Calculated properties

r²SCAN ΔSCF on r²SCAN+rVV10 geometries gives an N atom (in C8H21HfN2S; bonded to 2 C and Hf; one of 2 alike) of the adsorbed product of the step O-Hf(NEt2)3* + H2S → O-Hf(NEt2)2(SH)* + HNEt2 (earlier: Hf(NEt2)4 binds at O-H and loses NEt2 as HNEt2) on (101) surface of α-cristobalite SiO2 with a single-silanol density of 4.9 nm⁻² (θ = 0.61 nm⁻²) (remark: not checked against measurements; the product may have lower forms) a N 1s binding-energy shift relative to gas-phase Hf(NEt2)4 (N bonded to 2 C and Hf) of 0.04 eV, an initial-state part of the N 1s shift (relative to N bonded to 2 C and Hf in gaseous Hf(NEt2)4) of 0.59 eV and a final-state (screening) part of the N 1s shift (relative to N bonded to 2 C and Hf in gaseous Hf(NEt2)4) of -0.55 eV.

HSE06 (relaxed in HSE06) gives a pair of hydrogen atoms in a single oxygen vacancy in a-InGaZnO4 at a low density of 4.75 g/cm³ (EF at the CBM, chemical potentials referenced to ½O2 and ½H2) (remark: a learned potential made the glass; not checked against measurements) a standard deviation of the formation energy over sites, charge state 0 of 0.44 eV.

r²SCAN+rVV10 gives the reaction N-SiH2(SiH3)* + NH3 → N-SiH2(NH2)* + SiH4 (co-reactant's ligand exchange; following N-H* + Si3H8 → N-SiH2(SiH3)* + SiH4; the grafted Si is bonded to one NH of the surface) on β-Si3N4(0001) with 6.0 NH2 and 6.0 NH per nm² (1.50 nm² cell) a ZPVE correction to ΔE‡ referenced to the adsorbed reactants of -0.03 eV, a zero-point energy of the transition state relative to that of the isolated reactants of 0.07 eV, a zero-point correction to the adsorption energy of the unreacted molecule of 0.10 eV and a vibrational zero-point energy of the separated products relative to the separated reactants of -0.02 eV.

HSE06-D3(BJ)//r²SCAN+rVV10 predicts that the reaction Al* + 3 F* + 3 CH3COOH(g) → Al(CH3COO)3(g) + 3 HF(g) at the added Al atom (originally bonded to 5 F) on α-AlF3(01-12) with one extra AlF3 formula unit (1.92 nm² slab cell) (remark: r2SCAN+rVV10 missed its lab check on which materials etch) has a total reaction energy per atom removed of 2.78 eV.

r²SCAN+rVV10 gives the etch step Cl2(g) → Cl (on 1 In and 1 O) + Cl (on 2 In), with the surface's In-O parted (Cl2 breaking its Cl-Cl bond) on adsorbate-free bixbyite In2O3(111) (A_cell = 1.78 nm²) (remark: not checked against measurements) a pre-reaction adsorption energy (negative = favorable) of -0.67 eV, an energy change on forming the product from the separated reactants of -1.48 eV and a reaction energy of the same dissociation, from separated reactants to the lowest product found (bonding may differ from the equation) of -2.06 eV.

r²SCAN+rVV10 gives the reaction H2(g) + CH3* → H* + CH4(g) (exchange with a surface group; the molecule's H atom bonds to the surface group's C atom, and the rest of the molecule stays on the surface) at a surface Ga atom on otherwise clean GaAs(001) c(4×4)α (with H on a neighbouring As, dimer in the middle of its block, 1.28 nm² surface cell) a ΔZPE of the transition state relative to the separated reactants of 0.05 eV.

DFT-r2SCAN gives Al on Hf's site next to Ta on Hf's site in monoclinic HfO2 in P21/c (charge 0) (remark: such values missed their lab check) an initial-state chemical shift of the oxygen 1s binding energy, referenced to the perfect lattice, for the atom with the higher value of 2 distinct kinds lying 2.9 Å from the centre of the defect of -0.03 eV, an oxygen 1s initial-state core-level shift (CLS) in binding energy with respect to the pristine crystal, for the one atom with the lower value among 2 inequivalent types 3.1 Å from the center of the defect of -0.23 eV, an initial-state chemical shift of the oxygen 1s binding energy, referenced to the perfect lattice, for the atom with the higher value of 2 distinct kinds lying 3.1 Å from the centre of the defect of 0.39 eV, an O 1s binding energy shift relative to defect-free bulk in the initial-state approximation (single atom 3.2 Å from the defect centre) of 0.16 eV, an O 1s binding energy shift relative to defect-free bulk in the initial-state approximation (single atom 3.7 Å from the defect centre) of -0.19 eV and an O 1s binding energy shift relative to defect-free bulk in the initial-state approximation (single atom 3.8 Å from the defect centre) of 0.22 eV.

transition-state theory on HSE06-D3(BJ)//r²SCAN+rVV10 with a ωB97M-V cluster correction gives the etch step (*Ge)2(*GeH)Ge(OH) + HF(g) + H2O(g) → (*Ge)2GeF(OH) + *GeH2 + H2O(g) (HF breaking the Ge-Ge dimer bond, with H2O as the proton's relay) on dimerized Ge(100)-(2×1) with one OH at the same end of every dimer in the row and one H at the opposite end (Ge centre, initial d(Ge–O) = 1.80 Å, d(Ge–Ge) = 2.44, 2.45, 2.51 Å, breaking the bond initially 2.51 Å long, 1.28 nm² cell) (remark: r2SCAN+rVV10 missed its lab check on barriers; a higher saddle may lie on the way) a base-10 logarithm of the first-order rate constant in s⁻¹ for reaction of the adsorbed reactant at 25 °C of -22.6, a base-10 logarithm of the first-order rate constant in s⁻¹ for reaction of the adsorbed reactant at 250 °C of -7.0 and a base-10 logarithm of the first-order rate constant in s⁻¹ for reaction of the adsorbed reactant at 600 °C of 1.3.

HSE06 + one-dimensional multiphonon theory gives Rh on Hf's site in HfZrO4 in Pc (net spin 1 μB at charge -2 and 0 μB at charge -3, in a metastable form at charge -3) (remark: a lower electronic state was found; one vibration describes it poorly; such values missed their lab check badly, and real capture can be far faster) a direct non-radiative multiphonon capture cross-section for electrons at room temperature, defect initially in charge state -2 of 3.9e-18 cm², a direct non-radiative multiphonon capture cross-section for electrons at 150 K, defect initially in charge state -2 of 3.2e-19 cm², a direct non-radiative multiphonon capture cross-section for electrons at 450 K, defect initially in charge state -2 of 1.2e-17 cm², an electron capture coefficient Cn at room temperature by direct multiphonon capture, initial charge state -2 of 3.4e-11 cm³/s and an activation energy of the electron capture cross-section near 300 K, charge state -2 of 0.08 eV.

ωB97M-V/C-PCM//B3LYP-D4 gives the aqueous HO2⁻ etch step that breaks the Si-O bond of the SiO2 model cluster Si(OH)F2-OSi(OH)3 but not the etchant's O-O bond (extra explicit waters: 3, etchant: 1 M, mechanism: associative) (remark: this method missed its lab check) a free energy of adduct intermediate IM3 with respect to the isolated reactants at 25 °C of -6.0 kJ mol⁻¹ and a free energy of the product complex with respect to the isolated reactants at 25 °C of -47.9 kJ mol⁻¹.

LAK on r²SCAN geometries predicts that an O atom (bonded to 2 In and 1 Ga; 3.27 Å from the defect) at an O vacancy holding one H (charge -1; as H on metal; the missing O was bonded to 1 In, 2 Ga and 1 Zn; nearest metals In at 1.6 Å, Ga at 2.0 Å, Ga at 2.1 Å, Zn at 2.7 Å and Ga at 3.5 Å) in amorphous InGaZnO_x (In/Ga/Zn molar ratio 2/3/1) (remark: such values missed their lab check; a learned potential made the glass; it may ionize in a larger cell; metals trap two of the electrons, and in HSE06 such forms are almost never as stable as charge +1) has a C_Q(¹⁷O) of 4.07 MHz.

DFT-HSE06 gives the O-decorated V_N near the interface between Al2O3 and GaN(0001) (d = 6.2 Å into GaN, interface 2: N-polar GaN(000-1)/Al2O3) (remark: one site in one model) a net spin magnetic moment in charge state +1 of 0.00 μ_B, a length of the shortest bond formed by the O atom, with Ga, charge state +1 of 2.024 Å and a net atomic charge on the O atom from IAO population analysis, charge state +1 of -0.70 e.